PBE+D3(BJ) run on CdI2-type MgI2, 2D sheet, 2 layers finished: average nearest-neighbor distance ⟨d_NN⟩ = 2.915 Å, height difference Δz between the highest and lowest atoms = 10.21 Å, average interlayer distance d = 6.853 Å
DFT (PBEsol) run on MgAg3, (100) film, about 8 Å thick, with Zn for the outermost Mg finished: average nearest-neighbor distance ⟨d_NN⟩ = 2.774 Å, height difference Δz between the highest and lowest atoms = 6.062 Å, separation between a replacement atom and the closest atom in the rest of the thin film = 2.722 Å